Computed values

Formula & Symmetry & System & Functional & Remark & Result \\
\hline
hafnon (HfSiO$_{4}$) & - & O self-interstitial ($\mathrm{O_{i}}$), in the growth regime where the defect forms most readily & r2SCAN with HSE06 band edges & further charges may be stable & formation energy E$_{f}$ of the defect with charge +1 for a Fermi level at the top of the valence band 2.88 eV; formation energy E$_{f}$ of the defect with charge 0 for a Fermi level at the top of the valence band 3.82 eV; formation energy E$_{f}$ of the defect with charge -1 for a Fermi level at the top of the valence band 6.96 eV; formation energy E$_{f}$ of the defect with charge -2 for a Fermi level at the top of the valence band 10.10 eV \\
trigonal Hf$_{2}$N$_{2}$S & P$\bar{3}$m1, No. 164 & S vacancy ($\mathrm{V_{S}}$), in the growth regime where the defect forms most readily & r2SCAN with HSE06 band edges & further charges may be stable & formation energy E$_{f}$ of the defect with charge +2 for a Fermi level at the top of the valence band -0.81 eV; formation energy E$_{f}$ of the defect with charge +1 for a Fermi level at the top of the valence band 0.40 eV; formation energy E$_{f}$ of the defect with charge 0 for a Fermi level at the top of the valence band 1.94 eV \\
orthorhombic ordered Mg$_{0.5}$Zn$_{0.5}$Se & Pna2$_{1}$, No. 33 & Se vacancy ($\mathrm{V_{Se}}$), Wyck. 4a, frac. coords. 0.09 0.13 0.38, most defect-favoring growth limit & r2SCAN+rVV10 with HSE06 band edges & - & formation energy E$_{f}$ of the defect with charge +2 for a Fermi level at the top of the valence band -0.81 eV; formation energy E$_{f}$ of the defect with charge +1 for a Fermi level at the top of the valence band 1.14 eV; formation energy E$_{f}$ of the defect with charge 0 for a Fermi level at the top of the valence band 2.45 eV; formation energy E$_{f}$ of the defect with charge -1 for a Fermi level at the top of the valence band 5.40 eV; formation energy E$_{f}$ of the defect with charge -2 for a Fermi level at the top of the valence band 8.44 eV \\
monoclinic SbO$_{2}$F & Cc, No. 9 & interstitial H ($\mathrm{H_{i}}$), Δμ from equilibrium with the host's decomposition products & r2SCAN with HSE06 band edges & further charges may be stable & formation energy E$_{f}$ of the defect with charge +1 for a Fermi level at the top of the valence band -1.88 eV \\